| formula | symmetry | functional | remark | result |
|---|---|---|---|---|
| Ga₂Te₂S | Cc, No. 9 | AMSET without the carriers' screening of phonons (r²SCAN's bands fitted to HSE06's, with spin-orbit coupling) | - | Fröhlich scattering fraction for holes in the impurity-free crystal at 600 K 94 %; p-type power factor anisotropy at 600 K (AMSET, best-axis peak over worst-axis value at the same doping) 1.6; maximum p-type power factor along the best axis at 600 K from AMSET 11.4 μW/(cm K²); σ (p = 10¹⁹ cm⁻³, 600 K, AMSET) 21 S/cm; AMSET-calculated mobility at 600 K for a hole concentration of 10¹⁹ cm⁻³ 13 cm2/V·s |
| Tc₃Co | P6₃/mmc, No. 194 | r²SCAN+DMFT at 600 K with a fixed double counting, paramagnetic, with an assumed rate for phonons | with mostly assumed scattering | ρ(T = 600 K) calculated within DMFT 18 micro-ohm cm; thermoelectric power calculated within DMFT at 600 K -22.3 μV/K |
| CaNi₃Zn₂ | Cmmm, No. 65 | r²SCAN+rVV10 | - | G 59 GPa; Young's modulus E 152 GPa |
| ZnPo | F4̄3m, No. 216 | r²SCAN+rVV10 | - | lattice thermal conductivity along the a axis at room temperature from the Boltzmann transport equation with r2SCAN 10.98 W/m-K; r2SCAN lattice thermal conductivity κL in the b direction at room temperature from the phonon Boltzmann equation 10.98 W/m-K; lattice thermal conductivity along the c axis at room temperature (BTE, r2SCAN) 10.98 W/m-K; thermal-conductivity-weighted median phonon mean free path at room temperature from r2SCAN BTE calculations 246.0 nm; mean κ_lat at room temperature with no phonon–isotope scattering (r2SCAN phonon BTE) 11.14 W/m-K; τ_4ph⁻¹/τ_tot⁻¹ for heat-carrying modes (r2SCAN-BTE, T = 300 K) 43.6 % |